Calculations on the gas-phase dissociative ionization e⁻ + HfH(NMe2)2 → HfH(NMe2) + NMe2⁺ (rearranged) + 2 e⁻ with PBE0-D3(BJ)//ωB97X-D3(BJ) (remark: not checked against measurements; the spin-orbit correction may lower a closed shell slightly too much) yield a 0 K thermochemical threshold energy of 9.89 eV.
Calculations on the gas-phase protonolysis of MeCpPtMe3 by PH3, giving Pt(CH3)3(PH2) and MeCpH (MeCpH: 1-methylcyclopentadiene) with ωB97M-V//ωB97X-D3(BJ) (remark: this method missed its lab check on transition metals' reaction enthalpies; a species has a lower, rearranged form) yield a ΔH of reaction at 298 K of 124.5 kJ/mol, a ΔG_rxn (100 °C, 1 bar) of 107.8 kJ/mol, a ΔG_rxn (200 °C, 1 bar) of 102.7 kJ/mol, a ΔG_rxn (300 °C, 1 bar) of 97.6 kJ/mol and a ΔG_rxn (400 °C, 1 bar) of 92.4 kJ/mol.
Calculations on thermal ALD of Mo5Si3 on Si-terminated Mo5Si3(110) from Mo(N(CH3)2)4, then SiCl4, then H2 (doses: 10 Pa for 2 s then 100 Pa for 10 s then 100 Pa for 10 s, with 5 s purges) with a mean-field microkinetic model on rev-vdW-DF2 (worse than guessing on published processes) (remark: this model missed its lab check; growth from the precursor alone may be false; the model has no sink for the precursor's carbon, so any that stays limits growth; unlimited, CVD-like growth from an endless supply of gas, off the film's composition, with solid C favoured; the precursor alone deposits more if its residues can form a compound) yield a net GPC (Mo, 200 °C) of 0.36 atoms/nm² and a net GPC (Si, 200 °C) of 0.00 atoms/nm².
With PBEsol on r2SCAN geometries, we obtain for a neutral molybdenum vacancy (VMo) in Mo3Si (molybdenum silicide) (#223) (rich limits from the elemental reference phases or the onset of spontaneous vacancy formation, neglecting secondary compound phases) (remark: not checked against measurements) a defect formation energy (Mo-rich) of 2.33 eV and a defect formation energy (Si-rich) of 1.83 eV.
With r2SCAN molecular dynamics, we obtain for the recoil ejection of GeCl3 from the surface of bare buckled-dimer Ge(100)-p(2×2) + Cl (9.4 nm⁻²) (T = 0 K, supercell area 1.28 nm², one trajectory following a 2.729 eV outward normal recoil of the whole GeCl3 species, with its Ge atom 1.39 Å deeper than the topmost atom and 1 Ge–Ge bond to the surface) (remark: may be off, as the trajectory didn't conserve energy well) an outward z-displacement of GeCl3 at time 34.08 fs of 0.560 Å, an outward z-displacement of GeCl3 at time 69.81 fs of 1.05 Å, an outward z-displacement of GeCl3 at time 114.46 fs of 1.53 Å, an outward z-displacement of GeCl3 at time 185.91 fs of 2.00 Å and an outward z-displacement of GeCl3 at time 315.41 fs of 2.51 Å.
Calculations on Ag on Zn's site next to In on Zn's site in wurtzite ZnO (P63mc) (charge +1, spin 1/2, about C1 symmetry, nucleus: Zn with 4 O at 1.96 to 1.99 Å, 3.06 Å from the atom with the most spin) with HSE06 yield a quadrupole coupling constant of ⁶⁷Zn of 7.18 MHz, an asymmetry parameter η of 0.89, a local spin population from Voronoi analysis of 0.004 electrons, a spin-up minus spin-down s occupation in the atom's PAW sphere of -0.001 electrons, a p-orbital spin population in the atom's PAW sphere of -0.001 electrons and a d-projected spin magnetization within the atom's PAW sphere of 0.005 electrons.
With RPBE//rev-vdW-DF2, we obtain for TaNBr4* → TaBr4* + N* on ε-TaN(10-11) (N-terminated) (remark: a lower path, on which other bonds change too, may exist) an intrinsic activation energy of the surface step, from the adsorbed reactant of 2.32 eV.
With RPBE//rev-vdW-DF2, we obtain for the reaction Ir(cod)(Cp)* → Ir(cod)* + (Cp)* on Ir(211) precovered with 5.5 H per nm² (1.82 nm² cell, cod: 1,5-cyclooctadiene) (remark: a lower path may have been missed) a saddle-point energy with respect to the gaseous reactant of 0.32 eV.
Calculations on an O atom (bonded to 1 In, 1 Ga and 2 Zn; 3.05 Å from the defect) at an O vacancy with one H 3.0 Å away (charge -1; as H on metal; the missing O was bonded to 1 In and 2 Zn; the metals nearest to the vacant site are In at 1.5 Å, Zn at 1.7 Å, Zn at 2.6 Å, Ga at 3.1 Å and Zn at 3.1 Å) in amorphous indium gallium zinc oxide with an atomic ratio of In:Ga:Zn = 1:1:4 with r2SCAN (remark: such values missed their lab check; a learned potential made the glass; metals trap two of the electrons, and in HSE06 such forms are almost never as stable as charge +1) yield a ¹⁷O quadrupole coupling constant (C_Q) of -2.13 MHz and an electric field gradient asymmetry parameter of 0.80.
Calculations on a bilayer of H-WSeTe (Se-W-Te from the bottom) in AbA BaB stacking (stacking listed bottom to top, anions in uppercase) with optB86b-vdW (remark: not checked against measurements; sensitive to the choice of valence shells) yield a van der Waals gap (distance between facing atomic planes) of 3.294 Å.
Calculations on the germanium–nitrogen complex (GeGa–NO) in β-Ga2O3 (charge-state-specific ground-state geometry) with r2SCAN (remark: the pair may not be bound; its two charges lie on unlike sites or axes; one charge would lose its carrier to a band; not checked against measurements) yield a charge-state transition level (+/2+) referenced to the VBM of -0.03 eV, a pressure coefficient of ε(+2/+1) − EV of -6 meV/GPa and a linear pressure coefficient of E_CBM − ε(+2/+1) of 51 meV/GPa.
Calculations on the nickel interstitial (Ni_i) in zircon-type ZrSiO4 with DD-RSH-CAM (remark: a lower state may be missing; less sure for a partly filled d or f shell; this method missed its lab check) yield a charge-state transition level (2+/3+) referenced to the VBM of 0.39 eV, a charge-state transition level (2+/3+) under the CBM of 7.60 eV, a charge-state transition level (+/2+) referenced to the VBM of 5.58 eV, a charge-state transition level (+/2+) under the CBM of 2.42 eV, a charge-state transition level (-/+) referenced to the VBM of 7.15 eV and a charge-state transition level (-/+) under the CBM of 0.85 eV.
With HSE06, we obtain for the sulfur–vacancy complex (SP–VGa) in zinc-blende GaP (#216) (charge -1, spin 1/2, about Cs symmetry, nucleus: P with 4 Ga at 2.36 to 2.38 Å, 3.95 Å from the atom with the most spin, mean of 2 alike) (remark: the isotropic part lacks core polarization) a smallest-magnitude principal value of the ³¹P hyperfine tensor of 6.90 MHz, an intermediate-magnitude principal value of the ³¹P hyperfine tensor of 7.15 MHz and a strongest principal phosphorus-31 hyperfine coupling of 34.3 MHz.
Calculations on the ZrSSe-on-SnSe2 bilayer with the ZrSSe layer ordered Se-Zr-S upward, in the intermediate stacking midway between AbC AcB and AbC BaC (site letters run upward, cations lowercase and anions uppercase, layers constrained to equal in-plane lattice constants) with rev-vdW-DF2 (remark: not checked against measurements) yield a potential step (top vacuum minus bottom vacuum) of 23.3 mV.
Calculations on the reaction Zr* + 4 F* + 4 CH3COOH(g) → Zr vacancy + Zr(CH3COO)4(g) + 4 HF(g) at a top Zr atom (originally bonded to 6 F; already out on the surface, 6.4 Å from its lattice site) on fluorinated (-111) facet of m-ZrO2 carrying 18.0 F per square nanometre (1.33 nm² cell of a rebuilt version of the surface) with RPBE//r2SCAN+rVV10 (remark: r2SCAN+rVV10 missed its lab check on which materials etch; the surface has many rebuilt forms, and lower ones may exist; the surface is metastable, as it has a lower form) yield a net reaction energy per atom removed of 2.44 eV.
Calculations on an N atom (bonded to 3 Si at 1.75 to 1.90 Å; 3.2 Å from the defect's centre; 3.1 Å into the amorphous Si3N4 from the interface) at an O vacancy (charge 0; 0.3 Å into the amorphous Si3N4 from the interface) in a stack of SiO2 on Si3N4 with HSE06 ΔSCF (remark: atoms' shifts narrowly missed their lab check; one small model of the interface) yield a N 1s chemical shift from the average binding energy in the bulk-like region of the amorphous Si3N4 in the absence of the defect of 0.42 eV.
Calculations on the second transition state in the aqueous cleavage of the Si-Ge bond of SiH(OH)2-GeH3 (a cluster model of SiGe) by F⁻ with NH4⁺ (3 further explicit waters, etchant at 1 mol/L, its parts already together, associative path; at this point: Si-Ge breaks) with ωB97M-V/SMD//B3LYP-D4 yield a Si-Ge WBO (bond to leaving group) of 0.33, an IAO partial charge of the central Si of 1.60 e and an intrinsic atomic orbital (IAO) charge of the departing germanium of -0.30 e.
With PBEsol ΔSCF on r2SCAN geometries, we obtain for the fluorine–lanthanum complex (FO–LaHf) in monoclinic HfO2 (charge -2, on the O site with 3 Hf at 2.04 to 2.14 Å, atom: Hf with 1 F at 2.07 Å and 6 O at 2.11 to 2.29 Å, 2.1 Å from the defect) (remark: such values missed their lab check, which had only other elements; the frozen core may make Hf's shifts 10 to 20% too large) a Hf 4f binding energy shift with respect to the pristine bulk of -1.12 eV.
Calculations on an unsupported orthorhombic GeO2(001) film (α-PbO2 type, Pbcn, 6 cation layers) (planes indexed in a 4.3 × 5.3 × 4.8 Å lattice, (2×1) surface mesh, loading of 5 H2O/46 Å² on each face) with r2SCAN+rVV10 (remark: not checked against measurements) yield a surface stress fxx (x along the 8.61 Å cell edge, tensile > 0) of -3.08 N/m, a surface stress τ transverse to the 8.61 Å unit-cell edge (τ > 0 tensile) of -2.42 N/m and a magnitude of the surface stress fxy (x along the 8.61 Å cell edge) of 0.01 N/m.
Calculations on F_i migration in zinc-blende ZnSe (#216) (path: the lowest for long-range travel, charge -1) with r2SCAN (remark: not checked against measurements) yield a migration barrier at a hydrostatic volumetric strain of -1.5% of 1.245 eV, a migration barrier at a hydrostatic volumetric strain of +1.5% of 1.263 eV, an Em at -2% biaxial (001) in-plane strain, most favourable orientation of 1.174 eV, an Em at +2% biaxial (001) in-plane strain, most favourable orientation of 1.164 eV, a diffusion barrier for the most favourable orientation under uniaxial [110] loading, strain -1% of 1.228 eV and a diffusion barrier for the most favourable orientation under uniaxial [110] loading, strain +1% of 1.192 eV.
With r2SCAN+rVV10, we obtain for SiHMe3 adsorbed on hydroxylated rutile SnO2(110), with 4.7 terminal OH and 4.7 bridging OH per nm² (adsorbed without dissociation, 0.78/nm²) (remark: at best metastable, as a reacted form is lower in r2SCAN+rVV10) a min. nonbonded d(C···H), C in adsorbate, H in surface of 2.63 Å.
Calculations on the reaction AlHCl2* → AlHCl* + Cl* on Al-terminated D023-ZrAl3(110) with rev-vdW-DF2 (remark: this method missed its lab check) yield an intrinsic activation energy of the surface step, from the adsorbed reactant of 0.29 eV and a saddle-point energy with respect to the gaseous reactant of -1.87 eV.
With PBEsol on r2SCAN geometries, we obtain for cadmium diffusing by the vacancy mechanism in TiTaN2 (titanium tantalum nitride) (#141) (ordered-alloy cell, substitutional defect at N as a complex with a N monovacancy) (remark: not checked against measurements; activation energies built on it missed their lab check) an Em along [010] of 2.69 eV, an upper-bound activation energy for migration in three dimensions of 2.75 eV and a peak energy of the highest impurity–vacancy exchange step, measured from the most strongly bound impurity–vacancy pair of 1.71 eV.
Calculations on the substitutional Ti-Ti pair on Al sites in intermetallic RuAl (#221) (CsCl-type structure, 108-site supercell, pair separation 3.06 Å, lattice-site separation 2.98 Å, 4 shared host neighbors) with r2SCAN (remark: not checked against measurements) yield a binding energy Eb (positive values indicate an attractive interaction) of -0.102 eV.
Calculations on an S vacancy with added NH near the interface of amorphous Al2O3 on monolayer MoS2 (1.5 Å into the monolayer MoS2 from interface 1) with HISS (remark: one site in one model; the passivant doesn't stay bonded at the defect; not checked against measurements) yield a dissociation energy into the defect plus a free NH radical (positive if bound), charge +1 conserved of 6.39 eV and a binding energy (positive if bound) relative to a free NH radical (Fermi level at the VBM of monolayer MoS2) of 6.43 eV.
Calculations on an In atom (bonded to 5 O; to 4 O without the defect; 3.85 Å from the defect) at interstitial H (charge -1; as a hydroxyl; nearest metals Ga at 2.4 Å, Ga at 2.5 Å, In at 2.5 Å, Ga at 3.3 Å and Ga at 3.5 Å) in amorphous indium gallium zinc oxide with an atomic ratio of In:Ga:Zn = 1:4:1 with LAK on r2SCAN geometries (remark: such values missed their lab check, which had only other elements; a learned potential made the glass; the structure isn't a minimum in HSE06; metals trap two of the electrons, and in HSE06 such forms are almost never as stable as charge +1; includes a lasting rearrangement of the glass) yield a nuclear quadrupole interaction constant C_Q(¹¹⁵In) of -252 MHz.
Calculations on an O atom (neighbours In at 2.14 Å (which has 5 O), In at 2.18 Å (6 O), In at 2.18 Å (6 O), In at 2.37 Å (6 O); 3.35 Å from the defect) at an O vacancy (charge +2; the missing O was bonded to 2 In and 1 Zn; nearest metals Zn at 2.1 Å, In at 2.5 Å, In at 2.5 Å, Zn at 2.6 Å and In at 3.4 Å) in amorphous ternary oxide containing indium and zinc in a mole ratio of 5 to 1 with HSE06 on r2SCAN geometries (remark: such values missed their lab check; a learned potential made the glass) yield a ¹⁷O quadrupole coupling constant (C_Q) of -1.63 MHz and an electric field gradient asymmetry parameter of 0.24.
With r2SCAN+rVV10//rev-vdW-DF2, we obtain for the dissociation SiHCl3* → SiHCl2* + Cl* on the mixed Ru/Si-terminated RuSi(110) surface (CsCl structure) precovered with 16.5 Ru atoms per nm² (surface cell area 0.97 nm²) (remark: the same calculation in rev-vdW-DF2 missed its lab check on clean surfaces' barriers; the program warned about an electronic state; the saddle is mainly another motion than the bond's breaking; further bonds break past the saddle) a saddle-point energy with respect to the gaseous reactant of -1.04 eV.
Calculations on an O atom (bonded to 1 Ga and 3 Zn; 3.18 Å from the defect) at an O vacancy (charge 0; the missing O was bonded to 1 Ga and 2 Zn; nearest metals Ga at 1.5 Å, Zn at 1.5 Å, Zn at 2.1 Å, Ga at 3.2 Å and Zn at 3.4 Å) in amorphous ternary oxide containing gallium and zinc in a mole ratio of 1 to 2 with HSE06 on r2SCAN geometries (remark: such values missed their lab check; a learned potential made the glass) yield a ¹⁷O quadrupole coupling constant (C_Q) of -3.74 MHz.
With LAK on r2SCAN geometries, we obtain for an H atom (of a hydroxyl; nearest O at 0.997 and 1.56 Å; its O has Zn at 1.90 Å (which has 4 O), Zn at 2.21 Å (5 O), In at 2.30 Å (6 O)) at interstitial H (charge -1; as a hydroxyl; nearest metals Zn at 2.3 Å, Zn at 2.4 Å, Ga at 2.6 Å, Zn at 2.6 Å and In at 3.0 Å) in amorphous In-Ga-Zn oxide (In:Ga:Zn = 1:3:6) (remark: such values missed their lab check, which had only other elements; a learned potential made the glass; metals trap two of the electrons, and in HSE06 such forms are almost never as stable as charge +1; includes a lasting rearrangement of the glass) a C_Q (e²qQ/h) of ²H of 0.188 MHz and an electric field gradient asymmetry parameter of 0.07.
Calculations on an N dangling bond bonded to three Ga, close to the interface of Si3N4 on polar GaN faces (at a depth of 1.1 Å in GaN, measured from interface 2 between its N face (000-1) and Si3N4) with HISS (remark: one site in one model; the same calculation in HSE06 failed its lab check on Si and SiC) yield a thermodynamic charge transition level ε(0/-1) referenced to the GaN valence band maximum of 1.87 eV.
With r2SCAN+rVV10, we obtain for Co_6 supported on non-terminated Si(100) with a p(2×2) buckled-dimer structure (most stable structure located, not reacted with the substrate) (remark: this method missed its lab check; an atom lies within the surface; a larger cell may hold a lower, longer shape; rests on an intact structure that is metastable against reacting with the surface; its magnetic state differs between methods) an energy to split into supported clusters of 4 and 2 atoms of 1.09 eV.